Calculated properties

1. rutile VO2 (P42/mnm), (001) surface, 7.0 Å film: vdW-DF-cx density of states within about 0.2 eV of the Fermi level 0.457 states/eV per atom, spin polarisation near the Fermi level 84.77 %, largest spin moment on one atom 0.885 μB
2. ZrN, (10-10)-oriented film, thickness of about 8 Å, with substitution of the outermost Zr by W: PBE density of states within about 0.2 eV of the Fermi level 0.636 states/eV per atom
3. SnTi<sub>3</sub>Se<sub>8</sub> (P-3m1), 2D sheet, 1L: PBE+D3(BJ) (remark: doubtful) density of states within about 0.2 eV of the Fermi level 0.221 states/eV per atom
4. AuNa<sub>2</sub> (I4/mcm): r2SCAN+SOC density of states within about 0.2 eV of the Fermi level 0.297 states/eV per atom
5. B33 NiHf (Cmcm), (010) slab, film thickness 9.7 Å: PBEsol density of states within about 0.2 eV of the Fermi level 0.745 states/eV per atom
6. Sn<sub>3</sub>Ce (Pm-3m): PBEsol density of states within about 0.2 eV of the Fermi level 1.482 states/eV per atom
7. Mo<sub>2</sub>Nb (P-3m1), (0001) slab, film thickness 8.4 Å: PBE density of states within about 0.2 eV of the Fermi level 0.984 states/eV per atom
8. WNbS<sub>2</sub>Se<sub>2</sub> (Cm): PBE+D3(BJ) density of states within about 0.2 eV of the Fermi level 0.494 states/eV per atom
9. Fe3C, (100) film, about 8 Å thick: PW91 density of states within about 0.2 eV of the Fermi level 0.988 states/eV per atom, spin polarisation near the Fermi level -36.01 %, largest spin moment on one atom 2.655 μB
10. NiTiSi<sub>2</sub> (Pmn2<sub>1</sub>), (100) slab, film thickness 3.8 Å: r2SCAN density of states within about 0.2 eV of the Fermi level 0.522 states/eV per atom
11. Ru3Sb (Pm-3m), (111) surface, 6.8 Å film: RPBE density of states within about 0.2 eV of the Fermi level 1.600 states/eV per atom
12. AlSc<sub>2</sub>Mg (Fm-3m), (110) slab, film thickness 7.3 Å: PBEsol density of states within about 0.2 eV of the Fermi level 0.939 states/eV per atom
13. Ag, (001)-oriented film, thickness of about 10 Å, with substitution of the outermost Ag by Ni: LDA density of states within about 0.2 eV of the Fermi level 1.699 states/eV per atom, spin polarisation near the Fermi level -76.66 %, largest spin moment on one atom 0.555 μB
14. FeB (Pnma), (001) slab, film thickness 7.9 Å: PBE density of states within about 0.2 eV of the Fermi level 0.633 states/eV per atom, spin polarisation near the Fermi level -41.49 %, largest spin moment on one atom 1.840 μB
15. L12 Fe3Pd (Pm-3m), (111) surface, 8.5 Å film: vdW-DF density of states within about 0.2 eV of the Fermi level 1.148 states/eV per atom, spin polarisation near the Fermi level -75.58 %, largest spin moment on one atom 2.863 μB
16. TiGeSi (C2/c), (001) slab, film thickness 4.3 Å: PBEsol density of states within about 0.2 eV of the Fermi level 0.794 states/eV per atom
17. Ti5CN4 (Immm), (010) surface, 8.5 Å film: PBE density of states within about 0.2 eV of the Fermi level 0.389 states/eV per atom
18. Co<sub>3</sub>Fe (Pmmm), (110) slab, film thickness 6.0 Å: PBEsol density of states within about 0.2 eV of the Fermi level 0.927 states/eV per atom, spin polarisation near the Fermi level -67.08 %, largest spin moment on one atom 2.682 μB
19. ordered Zr<sub>0.2</sub>Ti<sub>0.8</sub>N (I4/m), (001) slab, film thickness 8.6 Å: PBEsol density of states within about 0.2 eV of the Fermi level 0.463 states/eV per atom
20. bcc Fe (Im-3m), (001) surface, 12.9 Å film: PBEsol density of states within about 0.2 eV of the Fermi level 1.124 states/eV per atom, spin polarisation near the Fermi level -4.03 %, largest spin moment on one atom 2.912 μB
21. body-centered cubic Mo, (111) slab, film thickness 3.6 Å: r2SCAN density of states within about 0.2 eV of the Fermi level 1.782 states/eV per atom
22. PdCo (Pmmn): optB88-vdW density of states within about 0.2 eV of the Fermi level 1.110 states/eV per atom, mean Fermi velocity 2.889 10⁵ m/s, spin polarisation near the Fermi level -77.31 %, largest spin moment on one atom 1.793 μB [experimental value: PdCo (phase not stated): ordered moment = 2 μB (for Co, neutron diffraction)]
23. ordered Zr<sub>0.5</sub>Ti<sub>0.5</sub>Si (P2<sub>1</sub>/m), (010) slab, film thickness 7.4 Å: PBEsol density of states within about 0.2 eV of the Fermi level 0.609 states/eV per atom
24. 1T-FeCl<sub>2</sub> (P-3m1), 2D sheet, 2L: LDA density of states within about 0.2 eV of the Fermi level 0.823 states/eV per atom, spin polarisation near the Fermi level -100 %, largest spin moment on one atom 3.388 μB
25. Au (Fm-3m), (001) slab, film thickness 8.3 Å: PBE density of states within about 0.2 eV of the Fermi level 0.315 states/eV per atom
26. FeCo (Cmmm), (010) slab, film thickness 8.0 Å: PBEsol (remark: doubtful) density of states within about 0.2 eV of the Fermi level 0.903 states/eV per atom
27. Co<sub>2</sub>EuSi<sub>2</sub> (I4/mmm), (101) slab, film thickness 10.9 Å: PBE (remark: doubtful) density of states within about 0.2 eV of the Fermi level 1.254 states/eV per atom, spin polarisation near the Fermi level 43.88 %
28. WVSi<sub>4</sub> (C2/m), (110) slab, film thickness 11.7 Å: LDA density of states within about 0.2 eV of the Fermi level 0.499 states/eV per atom
29. HfTiSi4 (Amm2), (010) surface, 7.2 Å film: r2SCAN density of states within about 0.2 eV of the Fermi level 0.664 states/eV per atom
30. Te, (001)-oriented film, approximately 10 Å thick: PBE+SOC (remark: doubtful) density of states within about 0.2 eV of the Fermi level 0.653 states/eV per atom
31. TaNb2C3 (I4/mmm), (001) surface, 6.7 Å film: PBEsol density of states within about 0.2 eV of the Fermi level 0.376 states/eV per atom
32. Co2Pd (I4/mmm), (110) surface, 5.5 Å film: PBEsol density of states within about 0.2 eV of the Fermi level 1.116 states/eV per atom, spin polarisation near the Fermi level -69.90 %, largest spin moment on one atom 1.922 μB